DFT results

Formula	Space group	Functional	Closest Nb–Mo contact distance [Å]	Closest Nb–Nb contact distance [Å]
monoclinic MoNb<sub>6</sub>	C2/m	DFT-r2SCAN	2.78	2.81